DFT results

Within TASK on r²SCAN+rVV10 geometries, a ferroelectric Pca2_1 Hf₀.₅Zr₀.₅O₂(111) film sandwiched between Ru(0001) electrodes under short-circuit conditions (6 cation planes thick, ordered alloy, hcp Ru strained to fit the film, abrupt single-domain model, polarization counted from cubic fluorite, with Al in place of all the outermost cations and 1/2 O removed for each outermost cation at its top interface, polarized toward the top interface) (remark: not checked against measurements) is found to have a change in electron barrier height at the top interface relative to the stoichiometric interface of -0.24 eV.